{"compound": "AlInGa2SbAs3", "space_group": "Pm, monoclinic", "method": "PBE+D3(BJ)", "remark": "doubtful: it includes the strain energy of another functional's geometry", "enthalpy of mixing ΔH_mix from the Pm end members AlInGa2Sb4 and AlInGa2As4 [meV atom⁻¹]": 3.614}